{"formula": "Al1 Ga1 N1 P1", "sg": "P-4m2", "xc": "PBEsol", "atomic volume [Å^3/atom]": 15.1}
{"formula": "Br2 H5 N1", "sg": "Imm2", "xc": "LDA", "theoretical minimum direct band gap [eV]": 5.774}
{"formula": "Ir1 Rh2 Ti3", "sg": "P4/mmm", "xc": "PET-OMat-S (machine-learned potential)", "atomic volume [Å^3/atom]": 15.0}
{"formula": "Ca4SbTe2Cl", "sg": "I4/mmm", "xc": "r2SCAN+D4", "remark": "doubtful", "conduction-band effective mass [m_e]": 0.39}